BaAu2SnO2Se2 [C2] by MACE-MPA-0 (machine-learned potential) (remark: doubtful: it relaxed to a cell whose proportions differ from the given one's by over 8%) -> cell volume per atom 26.0 A^3/atom